Q: What does HSE06 with independent particles give for Cu2HgSiS4 in Pmn21?
A: The HSE06 high-frequency dielectric constant in the independent-particle approximation is 6.47 and the HSE06 absorption coefficient at 248 nm is 55.86 per μm.

Q: What does HSE06 with independent particles give for rhombohedral CuFeO3 in R-3, no. 148?
A: The HSE06 high-frequency dielectric constant in the independent-particle approximation is 7.68 and the HSE06 absorption coefficient at 193 nm is 80.72 per μm.

Task: estimate the HSE06 with independent particles result for MnTi2S6 in P-3m1.
Answer: HSE06 high-frequency dielectric constant in the independent-particle approximation 11.20 and HSE06 absorption coefficient at 193 nm 118.84 per μm